First-principles data

| compound | symmetry | system | theory | remark | result |
|---|---|---|---|---|---|
| amorphous Ga-Zn-O with Ga:Zn = 2:1 | - | O atom (bonded to 2 Ga and 1 Zn; 3.49 Å from the defect) at interstitial H (charge -1; as a hydroxyl; nearest metals Ga at 2.5 Å, Ga at 2.5 Å, Zn at 2.9 Å, Ga at 3.0 Å and Ga at 3.2 Å) | r²SCAN | not checked against measurements; a learned potential made the glass; metals trap two of the electrons, and in HSE06 such forms are almost never as stable as charge +1; includes a lasting rearrangement of the glass; without the cell's charged background, about 0.2 eV higher per unit of positive charge; with the core hole its sign may differ | initial-state O 1s core-level binding energy shift relative to the O average in the defect-free film -0.76 eV; initial-state contribution to the O 1s binding energy shift, referenced to the same atom with no defect present 0.19 eV |
| CH$_{2}$C(C)NH$_{2}$* → CH$_{2}$CC* + NH$_{2}$* on the Mo/N-terminated β-Mo$_{2}$N(001) surface | - | - | optB88-vdW//rev-vdW-DF2 | the same calculation in rev-vdW-DF2 missed its lab check; the program warned about an electronic state | activation energy (E$_{a}$) relative to the adsorbed reactant state 1.01 eV |
| cubic SiC | F-43m | C vacancy at the Si core of the Lomer edge dislocation, Burgers vector 1/2⟨110⟩, line along ⟨110⟩, glide plane (001), core structure: 5/7 ring, one defect per 12.3 Å of line | r²SCAN | not checked against measurements; the crystal between the cell's cores is strongly sheared | charge transition level ε(+2/+1) at the dislocation core, relative to the bulk VBM 0.95 eV; charge transition level ε(+1/0) at the dislocation core, relative to the bulk VBM 1.07 eV; charge transition level ε(+2/+1) in the bulk, relative to the VBM 1.31 eV; charge transition level ε(+1/0) in the bulk, relative to the VBM 1.53 eV |
| wet-etch step in which HF and H$_{3}$O⁺ in water jointly break the Si-N bond of the SiCN cluster model Si(NH$_{2}$)$_{3}$-N(CH$_{3}$)SiH$_{3}$ | - | 3 extra explicit H2O, [preassociated etchant] = 1 M, associative mechanism | PBE0-D3(BJ)/SMD//B3LYP-D4 | this method missed its lab check; in ωB97M-V/SMD it lies below a neighboring minimum, so is no barrier from that side | ΔG(isolated reactants → H-transfer TS4) at 25 °C -121.8 kJ/mol |
| periodic (100) heterostructure of rutile-structured TiO$_{2}$ and GeO$_{2}$ | - | 2 and 2 cation planes in turn, stress-free, space group Pmn21, the ideal rutile cell's axes, single domain at 0 K and fixed strain | LDA | the same calculation in r2SCAN+rVV10 missed its lab check; undoped rutile TiO2 comes out much too soft | dielectric constant κ normal to the layers, averaged over the field range ±1 MV/cm 25.3; out-of-plane ΔP at E = 1 MV/cm 2.15 μC/cm²; energy storage density (ESD) for a cross-plane field of 1 MV/cm 1.07 J/cm³ |
| amorphous Al2O3 with 7.2 OH per nm² | - | reaction O-[C3H9Si]* + GaCl3 → O-GaCl2* + [C3H9Si]Cl at a full inhibitor layer of (dimethylamino)trimethylsilane (bound by SiMe3(NMe2) + H* → SiC3H9* + C2H7N; 2.7 per nm²), 1.11 nm² cell | r2SCAN+rVV10 | one patch of a glass that a learned potential made; the slab has a lower form | reacting Si-Cl distance at the transition state 2.33 Å; reacting Ga-O distance at the transition state 1.80 Å; reacting Si-O distance at the transition state 2.31 Å; reacting Ga-Cl distance at the transition state 2.29 Å |
| a-Si$_{3}$N$_{4}$ slab terminated by NH$_{2}$ (4.3 nm⁻²) and NH (4.3 nm⁻²) | - | reaction NH2* + toluidine → C7H8N* + NH3 (toluidine = p-toluidine), at a gas pressure of 10 Pa, in a 1.16 nm² simulation cell | transition-state theory on HSE06-D3(BJ)//r2SCAN+rVV10 | r2SCAN+rVV10 missed its lab check on sticking probabilities; crowded by its periodic images; its edge-sharing tetrahedra may be unusually reactive; one patch of a glass that a learned potential made; the slab has a lower form; with estimated vibrations | log10(net TOF / s⁻¹) at 150 °C, without competing reactions -12.4; log10(net TOF / s⁻¹) at 250 °C, without competing reactions -10.4; log10(net TOF / s⁻¹) at 350 °C, without competing reactions -9.0; log10(net TOF / s⁻¹) at 450 °C, without competing reactions -8.0 |
| non-polar Pbcn phase of HfO$_{2}$ with 6.25% of the cations replaced by Si | - | +2% biaxial strain relative to the polar phase's (111) plane, lowest-energy orientation for this phase, one Hf$_{30}$Si$_{2}$O$_{64}$ SQS cell | r²SCAN | not checked against measurements | calculated band-gap energy (counting any defect levels) 5.12 eV |
| gaseous BH2(PH3) | - | name: dihydrido(phosphine)boron | binary-encounter-Bethe (BEB) theory on Hartree-Fock orbitals with an ωB97M-V threshold | not checked against measurements | electron-impact total ionization cross section (TICS) at 8 eV 0.266 Å²; electron-impact total ionization cross section (TICS) at 10 eV 0.715 Å²; electron-impact total ionization cross section (TICS) at 12 eV 1.07 Å²; electron-impact total ionization cross section (TICS) at 15 eV 1.91 Å²; electron-impact total ionization cross section (TICS) at 20 eV 3.67 Å²; electron-impact total ionization cross section (TICS) at 30 eV 6.09 Å² |
| bare NiSi (010) substrate (Pnma axes, b < a, c) | - | C atom (bonded to H, 2 C and Ni; one of 8 alike) of intact adsorbed NiCp2, surface coverage 0.89 nm⁻² | r2SCAN ΔSCF on r2SCAN+rVV10 geometries | not checked against measurements; the thin slab distorts; the surface is metastable, as it has a lower form; partly dissociated, with a bond stretched by over 18%; the hole is probably overscreened in this small cell; a charge-transfer final state, so the main line may lie higher | C 1s chemical shift from carbon bonded to 4 H in the free CH$_{4}$ molecule, vacuum-referenced by adding the adsorbate-free surface's work function -1.47 eV; C 1s binding-energy shift due to final-state effects, relative to carbon bonded to 4 hydrogen atoms in gaseous CH$_{4}$, after adding the work function of the surface without adsorbates -3.09 eV |
| bare Ru(0001) surface | - | band of the skeletal bend at CH bonded to two C and Ru (mixed with the skeletal bend at C bonded to two C and N; 2 modes per cell) at the reacting site after the step aniline → NHPh* + H* (aniline dissociates at a bond to H), 1.0 nm² surface cell | r2SCAN+rVV10 | such values missed their lab check in r2SCAN+rVV10; the product may have lower forms | lowest harmonic frequency in the band 552 cm^-1; highest harmonic frequency in the band 574 cm^-1 |
| diamond-cubic Ge | Fd-3m | point defect $\mathrm{O_{Ge}}$, at the measured lattice, charge 0, atom: O with 2 Ge at 1.85 Å, part of the defect | r²SCAN | - | QTAIM atomic charge of O in the ground state -1.21 e |
| amorphous indium gallium zinc oxide with an atomic ratio of In:Ga:Zn = 2:1:3 | - | O atom (bonded to 1 In and 3 Zn at 1.99 to 2.05 Å), quenched, defect-free, sample ID 2 | r2SCAN with semicore states | such values missed their lab check; a learned potential made the glass | ¹⁷O C_Q -1.88 MHz |
| loss of one H atom from adsorbed CH$_{3}$C(CH$_{2}$)N to the surface, forming CH$_{2}$C(CH$_{2}$)N* and H*, on Al-terminated CuAl$_{2}$(001) (θ phase) | - | - | harmonic transition-state theory on r2SCAN+rVV10//rev-vdW-DF2 | the same calculation in rev-vdW-DF2 missed its lab check on barriers; the surface itself rearranges | log10(k$_{f}$/s⁻¹) at 200 °C -0.4; log10(k$_{f}$/s⁻¹) at 300 °C 1.8; log10(k$_{f}$/s⁻¹) at 400 °C 3.4; log10 of the site-normalized backward rate constant in s⁻¹ at unit coverages, 300 °C 1.3 |
| (MeCp)Ir(COD)-based thermal ALD of Ir on the Ir(211) substrate with O$_{3}$ as the counter-reactant | - | doses: 10 Pa for 2 s then 100 Pa for 10 s, with 5 s purges, cod: 1,5-cyclooctadiene | a mean-field microkinetic model on optB88-vdW//rev-vdW-DF2 (worse than guessing on published processes) | this model missed its lab check; every site acts as a step edge in the model; the precursor already loosens a ligand as it lands; the model has no sink for the precursor's carbon, so any that stays limits growth; saturation is unsure, as dense layers rebuild the surface; near this end, the cycles swing, perhaps falsely, and their mean is taken | bottom of the ALD process temperature window, scan of 50–400 °C 200 °C |
| the reaction Mo((CH3)3CN)Cl* → Mo((CH3)3CN)* + Cl* on Mo(110) | - | - | RPBE//rev-vdW-DF2 | this method puts whole depositions too far uphill; a bond is so stretched that an adsorbate may be little more than its pieces; a ligand is bound by another atom than usual | surface reaction energy ΔE, each adsorbate in its own cell -0.24 eV |